compound & system & functional & remark & result \\
\hline
a-InGaZnO$_{4}$ model prepared by cooling at 270 K/ps & Ga atom (bonded to 5 O; 3.58 Å from the defect) at an O vacancy holding two H (charge +2; as one H on metal and a hydroxyl; the missing O was bonded to 2 In and 2 Zn; nearest metals Zn at 1.7 Å, Zn at 1.9 Å, In at 2.9 Å, In at 3.4 Å and Ga at 3.5 Å) & r2SCAN & not checked against measurements; a learned potential made the glass; includes a lasting rearrangement of the glass; without the cell's charged background, about 0.2 eV higher per unit of positive charge; with the core hole its sign may differ & Ga 1s XPS binding energy shift (initial-state approximation) referenced to the mean of all Ga sites in the defect-free film -0.25 eV; initial-state chemical shift of the Ga 1s XPS binding energy from the same atom's defect-free value 0.02 eV \\
amorphous Ga-Zn oxide (Ga:Zn = 5:1) & Ga atom (bonded to 5 O; to 4 O without the defect; 2.96 Å from the defect) at an O vacancy holding one H (charge -1; as H on metal; the missing O was bonded to 3 Ga; nearest metals Ga at 1.5 Å, Ga at 1.7 Å, Ga at 1.9 Å, Ga at 3.3 Å and Ga at 3.5 Å) & r2SCAN & not checked against measurements; a learned potential made the glass; metals trap two of the electrons, and in HSE06 such forms are almost never as stable as charge +1; without the cell's charged background, about 0.2 eV higher per unit of positive charge; with the core hole its sign may differ & Ga 1s XPS binding energy shift (initial-state approximation) referenced to the mean of all Ga sites in the defect-free film 0.11 eV; initial-state chemical shift of the Ga 1s XPS binding energy from the same atom's defect-free value -0.18 eV \\
amorphous In-Ga-Zn oxide (In:Ga:Zn = 2:2:1) & Ga atom (bonded to 4 O; to 5 O without the defect; 3.73 Å from the defect) at interstitial H (charge -1; as H on metal; nearest metals Ga at 1.6 Å, Ga at 2.4 Å, Zn at 2.5 Å, Zn at 3.0 Å and In at 3.5 Å) & r2SCAN & not checked against measurements; a learned potential made the glass; usually not the lowest form at this charge; includes a lasting rearrangement of the glass; without the cell's charged background, about 0.2 eV higher per unit of positive charge; with the core hole its sign may differ & Ga 1s XPS binding energy shift (initial-state approximation) referenced to the mean of all Ga sites in the defect-free film -0.40 eV; initial-state chemical shift of the Ga 1s XPS binding energy from the same atom's defect-free value -0.21 eV \\
In-Ga-Zn oxide (amorphous, 1:4:1 metal atomic ratio) & Ga atom (bonded to 4 O; to 5 O without the defect; 3.40 Å from the defect) at an O vacancy (charge 0; the missing O was bonded to 1 In and 2 Ga; nearest metals Ga at 1.3 Å, Ga at 1.6 Å, In at 2.2 Å, In at 3.4 Å and Ga at 3.4 Å) & r2SCAN & not checked against measurements; a learned potential made the glass; with the core hole its sign may differ & Ga 1s XPS binding energy shift (initial-state approximation) referenced to the mean of all Ga sites in the defect-free film -0.27 eV; initial-state chemical shift of the Ga 1s XPS binding energy from the same atom's defect-free value 0.21 eV \\
amorphous In-Ga-Zn oxide (In:Ga:Zn = 1:3:6) & Ga atom (neighbours O at 1.82, 1.83, 1.89 and 1.89 Å; nearest metal Zn at 2.89 Å), defect-free, quenched sample 1 & r2SCAN & not checked against measurements; a learned potential made the glass & Ga 1s XPS binding energy shift (initial-state approximation) referenced to the mean of all Ga sites in the defect-free film -0.01 eV \\
gallium zinc oxide (amorphous, 2 Ga per 1 Zn) & Ga atom (bonded to 4 O; 3.75 Å from the defect) at interstitial H (charge -1; as a hydroxyl; nearest metals Zn at 2.4 Å, Zn at 2.5 Å, Zn at 2.6 Å, Zn at 2.8 Å and Ga at 2.8 Å) & r2SCAN & not checked against measurements; a learned potential made the glass; metals trap two of the electrons, and in HSE06 such forms are almost never as stable as charge +1; includes a lasting rearrangement of the glass; without the cell's charged background, about 0.2 eV higher per unit of positive charge; with the core hole its sign may differ & Ga 1s XPS binding energy shift (initial-state approximation) referenced to the mean of all Ga sites in the defect-free film 0.09 eV; initial-state chemical shift of the Ga 1s XPS binding energy from the same atom's defect-free value 0.06 eV \\
non-crystalline Ga$_{2}$O$_{3}$ & Ga atom (bonded to 5 O; 2.46 Å from the defect) at interstitial H (charge -1; as a hydroxyl; nearest metals Ga at 2.4 Å, Ga at 2.5 Å, Ga at 2.5 Å, Ga at 2.6 Å and Ga at 2.7 Å) & r2SCAN & not checked against measurements; a learned potential made the glass; metals trap two of the electrons, and in HSE06 such forms are almost never as stable as charge +1; includes a lasting rearrangement of the glass; without the cell's charged background, about 0.2 eV higher per unit of positive charge; with the core hole its sign may differ & Ga 1s XPS binding energy shift (initial-state approximation) referenced to the mean of all Ga sites in the defect-free film -0.52 eV; initial-state chemical shift of the Ga 1s XPS binding energy from the same atom's defect-free value -0.43 eV \\
In-Ga-Zn oxide (amorphous, 1:3:2 metal atomic ratio) & Ga atom (neighbours O at 1.81, 1.83 and 1.84 Å; H at 1.68 Å; nearest metal Ga at 2.86 Å; 1.68 Å from the defect) at an O vacancy holding two H (charge +2; as one H on metal and a hydroxyl; the missing O was bonded to 2 Ga and 1 Zn; nearest metals Ga at 1.9 Å, Ga at 2.0 Å, Zn at 2.9 Å, Ga at 3.3 Å and Ga at 3.3 Å) & r2SCAN & not checked against measurements; a learned potential made the glass; without the cell's charged background, about 0.2 eV higher per unit of positive charge; with the core hole its sign may differ & Ga 1s XPS binding energy shift (initial-state approximation) referenced to the mean of all Ga sites in the defect-free film 0.91 eV; initial-state chemical shift of the Ga 1s XPS binding energy from the same atom's defect-free value 0.87 eV \\
indium gallium oxide (amorphous, 1 In per 5 Ga) & Ga atom (bonded to 4 O; 3.97 Å from the defect) at an O vacancy (charge +2; the missing O was bonded to 1 In and 3 Ga; nearest metals In at 2.0 Å, Ga at 2.2 Å, Ga at 2.4 Å, Ga at 2.8 Å and Ga at 3.3 Å) & r2SCAN & not checked against measurements; a learned potential made the glass; includes a lasting rearrangement of the glass; without the cell's charged background, about 0.2 eV higher per unit of positive charge; with the core hole its sign may differ & Ga 1s XPS binding energy shift (initial-state approximation) referenced to the mean of all Ga sites in the defect-free film 0.22 eV; initial-state chemical shift of the Ga 1s XPS binding energy from the same atom's defect-free value 0.05 eV \\
amorphous In-Ga-Zn oxide (In:Ga:Zn = 5:1:6) & Ga atom (bonded to 4 O; 3.40 Å from the defect) at interstitial H (charge +1; as a hydroxyl; nearest metals Zn at 2.5 Å, Zn at 2.6 Å, In at 2.6 Å, In at 2.6 Å and In at 2.8 Å) & r2SCAN & not checked against measurements; a learned potential made the glass; without the cell's charged background, about 0.2 eV higher per unit of positive charge; with the core hole its sign may differ & Ga 1s XPS binding energy shift (initial-state approximation) referenced to the mean of all Ga sites in the defect-free film 0.20 eV; initial-state chemical shift of the Ga 1s XPS binding energy from the same atom's defect-free value 0.00 eV \\
indium gallium oxide (amorphous, 3 In per 1 Ga) & Ga atom (bonded to 4 O; 3.35 Å from the defect) at an O vacancy holding one H (charge +1; as H on metal; the missing O was bonded to 2 In and 2 Ga; nearest metals Ga at 2.0 Å, In at 2.1 Å, Ga at 2.3 Å, In at 2.7 Å and Ga at 3.3 Å) & r2SCAN & not checked against measurements; a learned potential made the glass; without the cell's charged background, about 0.2 eV higher per unit of positive charge; with the core hole its sign may differ & Ga 1s XPS binding energy shift (initial-state approximation) referenced to the mean of all Ga sites in the defect-free film 0.04 eV; initial-state chemical shift of the Ga 1s XPS binding energy from the same atom's defect-free value 0.05 eV \\
indium gallium oxide (amorphous, 1 In per 1 Ga) & Ga atom (bonded to 4 O; 3.69 Å from the defect) at an O vacancy (charge +2; the missing O was bonded to 4 In; nearest metals In at 2.1 Å, In at 2.2 Å, In at 2.5 Å, In at 2.7 Å and Ga at 3.7 Å) & r2SCAN & not checked against measurements; a learned potential made the glass; without the cell's charged background, about 0.2 eV higher per unit of positive charge; with the core hole its sign may differ & Ga 1s XPS binding energy shift (initial-state approximation) referenced to the mean of all Ga sites in the defect-free film 0.10 eV; initial-state chemical shift of the Ga 1s XPS binding energy from the same atom's defect-free value -0.09 eV \\
indium gallium oxide (amorphous, 1 In per 2 Ga) & Ga atom (bonded to 6 O; 3.50 Å from the defect) at an O vacancy (charge +2; the missing O was bonded to 1 In and 2 Ga; nearest metals Ga at 1.8 Å, Ga at 2.2 Å, In at 2.7 Å, Ga at 3.5 Å and Ga at 3.5 Å) & r2SCAN & not checked against measurements; a learned potential made the glass; includes a lasting rearrangement of the glass; without the cell's charged background, about 0.2 eV higher per unit of positive charge; with the core hole its sign may differ & Ga 1s XPS binding energy shift (initial-state approximation) referenced to the mean of all Ga sites in the defect-free film -0.08 eV; initial-state chemical shift of the Ga 1s XPS binding energy from the same atom's defect-free value -0.20 eV \\
In-Ga-Zn oxide (amorphous, 1:2:1 metal atomic ratio) & Ga atom (bonded to 4 O; 3.90 Å from the defect) at an O vacancy (charge +2; the missing O was bonded to 2 Ga and 1 Zn; nearest metals Zn at 2.2 Å, Ga at 2.3 Å, Ga at 2.6 Å, Zn at 3.3 Å and Zn at 3.5 Å) & r2SCAN & not checked against measurements; a learned potential made the glass; without the cell's charged background, about 0.2 eV higher per unit of positive charge; with the core hole its sign may differ & Ga 1s XPS binding energy shift (initial-state approximation) referenced to the mean of all Ga sites in the defect-free film -0.24 eV; initial-state chemical shift of the Ga 1s XPS binding energy from the same atom's defect-free value -0.12 eV \\